With r2SCAN meta-GGA, we obtain for an O atom (bonded to 3 In; 2.97 Å from the defect) at an O vacancy holding one H (charge -1; as H on metal; the missing O was bonded to 2 In and 2 Zn; nearest metals Zn at 2.1 Å, Zn at 2.2 Å, In at 2.5 Å, In at 2.5 Å and In at 3.2 Å) in amorphous ternary oxide containing indium and zinc in a mole ratio of 2 to 1 (remark: such values missed their lab check; a learned potential made the glass; the structure isn't a minimum in HSE06; it may ionize in a larger cell; metals trap two of the electrons, and in HSE06 such forms are almost never as stable as charge +1; includes a lasting rearrangement of the glass) a quadrupole coupling C_Q of ¹⁷O of 5.25 MHz and a field-gradient asymmetry η of 0.53.
With harmonic transition-state theory on optB88-vdW//rev-vdW-DF2, we obtain for Al(N(CH3)2)2(acac)* → Al(N(CH3)2)(acac)* + N(CH3)2* on the Al/Ru-terminated RuAl(110) surface (acac: acetylacetonate) (remark: the same calculation in rev-vdW-DF2 missed its lab check on barriers) a log10 of the forward rate constant in s⁻¹ (200 °C) of 4.2, a log10 of the forward rate constant in s⁻¹ (300 °C) of 5.8, a log10 of the forward rate constant in s⁻¹ (400 °C) of 7.0, a log10 of the backward rate constant in s⁻¹ (300 °C, per site at unit coverages) of 4.0 and a log10 of the reaction probability per collision from the gas (300 °C) of 0.0.
Calculations on polar o-HfO2 co-doped on the cation sublattice with Ca (6.25%) and W (6.25%) (zero external stress, one Hf28Ca2W2O64 SQS supercell, one domain, index 1 for the long axis and 3 for the polar axis, pointing along P relative to fluorite) with DFT (PBEsol) (remark: not checked against measurements) yield a piezoelectric constant e33 of -1.38 C/m², a piezoelectric constant e31 of -1.84 C/m², a piezoelectric constant e32 of -1.43 C/m², a piezoelectric constant e15 of -0.24 C/m² and a piezoelectric constant e24 of 0.69 C/m².
With PBEsol ΔSCF on r2SCAN+rVV10 geometries, we obtain for a surface Zr atom (bonded to 6 O, and to O of the adsorbate; 1.5 Å below the adsorbate-free surface's top heavy atom) beside intact adsorbed EtCOOH on hydroxylated (-111) surface of monoclinic ZrO2 with 4.5 bridging OH groups per nm² (θ = 0.75 nm⁻²) (remark: its lab check passed, but had no case like this; its calibration, in a metal, may not carry over; at best metastable, as a reacted form is lower; a bond of the surface opens; less sure for a transition metal in a compound) a core-level Zr 3d5/2 binding energy (from the vacuum level of the adsorbate-free surface, calibrated to one measured line) of 185.89 eV.
Calculations on an O atom (bonded to 2 In and 1 Ga; 3.73 Å from the defect) at an O vacancy holding two H (charge 0; as two H on metals; the missing O was bonded to 3 Ga; nearest metals Ga at 1.6 Å, Ga at 2.1 Å, Ga at 2.4 Å, In at 3.3 Å and Ga at 3.4 Å) in amorphous ternary oxide containing indium and gallium in a mole ratio of 1 to 1 with r2SCAN meta-GGA (remark: such values missed their lab check; a learned potential made the glass; includes a lasting rearrangement of the glass) yield a quadrupole coupling C_Q of ¹⁷O of 4.73 MHz and a field-gradient asymmetry η of 0.61.
Calculations on a dangling bond of Ge3≡Ge• type near the Ge(001)/Al2O3 interface (0.7 Å into the Ge from interface 1, the upper (001) face of Ge against Al2O3, total charge 0, reaction: Ge• + NH3 → Ge-NH2 + H) with LC-ωPBE (remark: one path at one site in one model; the bonds that change differ from those named; the released atom ends up bonded, not free; a carrier stays in the bands, so the reacting atoms have another charge; not checked against measurements) yield a forward barrier of 1.17 eV, a reverse barrier of 1.60 eV and a reaction energy (final less initial state) of -0.43 eV.
With B3LYP-D4/C-PCM, we obtain for the aqueous cleavage of the Si-C bond of Si(OH)3-CH3 (a cluster model of a low-k organosilicate) by HF (no further explicit waters, etchant at 1 mol/L, associative path) (remark: this method missed its lab check) a Gibbs energy rise at 25 °C (between the two points that set ωB97M-V's barrier) of 181.4 kJ/mol.
With harmonic transition-state theory on RPBE//rev-vdW-DF2, we obtain for the reaction Ru(cymene)(tmm)* → Ru(cyclo[C(C(CH3)2)CHCHC(CH3)CHCH])(tmm)* + H* on Ru(0001) precovered with 10.1 H per nm² (1.59 nm² cell, cymene: p-cymene, tmm: trimethylenemethane) (remark: the search may have missed a lower arrangement of the layer; may be too fast, as any rise to the separated fragments isn't counted; the reactant is unbound in this method, so this means little) a log10 of the forward rate constant in s⁻¹ (200 °C) of 9.5, a log10 of the forward rate constant in s⁻¹ (300 °C) of 10.1 and a log10 of the forward rate constant in s⁻¹ (400 °C) of 10.5.
Calculations on substitutional Pt on the Hf site at the coherent (111) twin boundary with the mirror plane on the cation layer in cubic hafnium nitride (Fm-3m) with RPBE on r2SCAN geometries (remark: not checked against measurements; the reference site may not be converged; a lower structure may be missing) yield a segregation energy (on the site nearest the fault plane, negative if bound) of 0.198 eV and a segregation energy (on the site near the fault that is lowest in r2SCAN, but not in this method, negative if bound) of 0.216 eV.
With PBEsol on r2SCAN geometries, we obtain for interstitial Cl (2.2 Å into the amorphous Al2O3 from the electrode's outer plane; nearest its centre are Cl at 0.0 Å, Al at 2.2 Å and Mo at 2.5 Å) in a stack of Mo(110)/a-Al2O3/Mo(110) MIM structure with 6.2 added oxygen atoms per nm² (remark: atoms' shifts narrowly missed their lab check; one small model of the interface; the stack has a lower, rebuilt form; includes a wider rearrangement of the stack) an initial-state O 1s binding-energy shift caused by the defect (one atom 2.8 Å from the defect's centre, the higher in value of 2 sorts there) of -0.04 eV, an initial-state O 1s binding-energy shift caused by the defect (one atom 2.9 Å from the defect's centre) of -0.31 eV, an initial-state Al 2p binding-energy shift caused by the defect (one atom 2.9 Å from the defect's centre) of -0.18 eV, an initial-state O 1s binding-energy shift caused by the defect (one atom 3.0 Å from the defect's centre, the lower in value of 2 sorts there) of -0.18 eV, an initial-state O 1s binding-energy shift caused by the defect (one atom 3.0 Å from the defect's centre, the higher in value of 2 sorts there) of 0.00 eV and an initial-state Mo 3d binding-energy shift caused by the defect (one atom 3.1 Å from the defect's centre) of -0.14 eV.
Calculations on aqueous-phase scission of the aluminum–nitrogen bond in AlCl2(H2O)-NH2 (a molecular model for AlN) by H3PO4 (with 3 extra explicit water molecules and 1 M etchant, route where the new group first attaches to the metal) with ωB97M-V/SMD//B3LYP-D4 (remark: this method missed its lab check; includes the metal's uptake of water; the metal may hold too few waters) yield a Gibbs energy of the product complex relative to the separated reactants (25 °C) of -46.8 kJ/mol.
With transition-state theory on RPBE with r2SCAN+rVV10's prefactor, we obtain for a single Bi adatom at an A step (with a square microfacet) of Ag(111) (remark: the same calculation in r2SCAN+rVV10 missed its lab check on barriers; the prefactor is assumed, and may be tenfold off; only a scale, as the barrier is under 3 kT) a rate per path of descending the step by exchange (25 °C) of 9.1e+10 s⁻¹, a rate per path of descending the step by exchange (100 °C) of 1.6e+11 s⁻¹, a rate per path of descending the step by exchange (250 °C) of 2.9e+11 s⁻¹ and a rate per path of descending the step by exchange (400 °C) of 4e+11 s⁻¹.
Calculations on WCl5 + PH3 → W(PH2)Cl4 + HCl (gas-phase protonolysis) with CCSD(T)//ωB97X-D3(BJ) (remark: the same calculation in ωB97M-V missed its lab check on transition metals' reaction enthalpies; strong spin-orbit coupling is left out) yield a reaction enthalpy at 298 K of 26.2 kJ/mol.
Calculations on a bilayer of PtSSe (Se-Pt-S from the bottom) on H-MoTe2 in AbA AbC stacking (sites lettered from the bottom, anions in capitals, strained to a common lattice) with optB86b-vdW (remark: not checked against measurements; sensitive to the choice of valence shells) yield an energy relative to AbA BcA stacking of 93.15 meV per unit cell and an interlayer spacing between the facing atomic planes of 3.961 Å.
With binary-encounter-Bethe (BEB) theory on G0W0 levels//ωB97X-D3(BJ), we obtain for gaseous NbF2 (name: niobium difluoride) (remark: not checked against measurements) a peak total electron-impact ionization cross section of 7.56 Å² and an electron energy at the peak of the ionization cross section of 88 eV.
Calculations on a Ge dangling bond (backed by three Si) near the interface of SiO2 on relaxed Si0.75Ge0.25(001) (0.5 Å into the Si0.75Ge0.25 from interface 2, total charge 0, reaction: Ge• + H2O → Ge-OH + H) with r2SCAN + harmonic transition-state theory (remark: one path at one site in one model; the released atom ends up bonded, not free; only H's modes are counted; no tunnelling; not checked against measurements) yield a kinetic isotope effect on the reverse rate, hydrogen over deuterium (at 125 °C) of 2.2 and a kinetic isotope effect on the reverse rate, hydrogen over deuterium (at 400 °C) of 1.7.
With r2SCAN+rVV10 with HSE06 band edges, we obtain for an interstitial aluminum atom (Al_i) in orthorhombic antimony triselenide (Pnma) (remark: a lower state may be missing) a zero phonon line (electron capture at charge +2) of 0.88 eV and a relaxation energy (electron capture at charge +2) of 0.71 eV.
Calculations on those unreacted O-H bonds that were held in place (7 per cell) around the step O-MoCl4* + NH3 → O-MoCl3(NH2)* + HCl (earlier: MoCl5 binds at O-H and loses Cl as HCl) on α-cristobalite SiO2(101) surface with 4.9 single silanol groups per nm² (1.6 nm² supercell) with finite-field PBEsol (remark: not checked against measurements; the product may have lower forms; each bond is taken as a local mode) yield a summed infrared intensity of their stretches (after the step, field normal to the surface) of 348 km/mol.
Calculations on the reaction Ir(CH2CHCHCH2)(Cp)* → Ir(CH2CHCCH2)(Cp)* + H* on Ir(211) precovered with 5.5 H per nm² (1.82 nm² cell) with harmonic transition-state theory on r2SCAN+rVV10//rev-vdW-DF2 (remark: the same calculation in rev-vdW-DF2 missed its lab check on clean surfaces' barriers; may be too fast, as any rise to the separated fragments isn't counted) yield a log10 of the forward rate constant in s⁻¹ (200 °C) of 5.7, a log10 of the forward rate constant in s⁻¹ (300 °C) of 7.0, a log10 of the forward rate constant in s⁻¹ (400 °C) of 7.9 and a log10 of the reaction probability per collision from the gas (300 °C, if the layer doesn't block it) of 0.0.
With r2SCAN meta-GGA, we obtain for Ti diffusion along the Σ5 (210)[001] symmetric tilt grain boundary in fcc Cu (remark: this method missed its lab check) an activation energy including any defect formation (along [001]) of 1.03 eV and an activation energy including any defect formation (along [1-20]) of 1.55 eV.
With r2SCAN meta-GGA, we obtain for Sb migration by the vacancy mechanism in TiC (Fm-3m) (on Ti's site, paired with a vacancy of Ti) (remark: not checked against measurements; a lower path may be missing; activation energies built on it missed their lab check) a migration barrier (in all three dimensions) of 5.23 eV and a top of the highest hop in which the guest moves (above the lowest guest-vacancy pair) of 5.07 eV.
Calculations on the gas-phase formation of SiClF3 and BCl2F from SiF4 and BCl3 via ligand exchange with PBE0-D3(BJ)//ωB97X-D3(BJ) (remark: not checked against measurements) yield a reaction enthalpy at 298 K of -6.3 kJ/mol.
With r2SCAN meta-GGA, we obtain for cubic niobium nitride (Fm-3m) ([111] tensile test under a steady hydrostatic tensile preload of 2 GPa, otherwise free to deform, stress and strain zeroed after preloading) (remark: in r2SCAN the structure is unstable, or nearly so, even before it's strained) a true tensile stress (at 30% tensile strain) of 70.5 GPa, a true tensile stress (at 32.5% tensile strain) of 76.7 GPa, a true tensile stress (at 35% tensile strain) of 82.4 GPa, a true tensile stress (at 37.5% tensile strain) of 87.4 GPa, a true tensile stress (at 40% tensile strain) of 91.6 GPa and a true tensile stress (at 42.5% tensile strain) of 94.9 GPa.
Calculations on an O atom (bonded to 4 In; 3.72 Å from the defect) at interstitial H (charge +1; as a hydroxyl; nearest metals In at 2.4 Å, In at 2.6 Å, Ga at 2.8 Å, In at 2.8 Å and In at 3.0 Å) in amorphous ternary oxide containing indium and gallium in a mole ratio of 3 to 1 with HSE06 on r2SCAN geometries (remark: such values missed their lab check; a learned potential made the glass; includes a lasting rearrangement of the glass; the sign means little, as η is near 1) yield a quadrupole coupling C_Q of ¹⁷O of 1.90 MHz.